Calculated properties

formula  space group  system  functional  result
ordered InAs0.5P0.25Sb0.25  I-4  -  MS1  volume per atom 29.6 Å^3/atom
MgCdPbZnSe4  I-4  +2% uniaxial strain along [110], other dimensions held  vdW-DF2  E(ε) − E(0) 1.728 meV per atom; σ (uniaxial, tension positive) 0.941 GPa